Within r2SCAN, Rb2K2OsO4 in C2/m is found to have a mean Bader basin volume (Rb) of 26.1 Å³, a mean Bader basin volume (K) of 20.3 Å³, a mean Bader basin volume (Os) of 20.4 Å³ and a mean Bader basin volume (O) of 16.9 Å³. Rb2MnAlSe4 in Fddd was studied in r2SCAN+rVV10, where its mean Bader basin volume (Rb) equals 29.5 Å³, its mean Bader basin volume (Mn) equals 13.8 Å³, its mean Bader basin volume (Al) equals 6.0 Å³ and its mean Bader basin volume (Se) equals 41.0 Å³.